Computed values

compound & symmetry & system & method & result \\
\hline
CuBC₄N₄ & P4̄3m & Sc on the Cu site, site fraction 1/4 & PBEsol & theoretical max. energy gap near EF 2.224 eV; theoretical energy separation between the highest filled and lowest empty states 0.379 eV \\
Co2PdNi & I-4m2 & - & PBEsol & near-Fermi-level density of states (DOS, window half-width ≈ 0.2 eV) 1.139 states/eV per atom; avg. Fermi velocity vF 2.870 10⁵ m/s; spin polarisation near the Fermi level -73.83 %; Hill-averaged shear modulus GH 98.95 GPa; polycrystalline Young's modulus (Hill) 258.5 GPa; elastic tensor component C11 293.0 GPa \\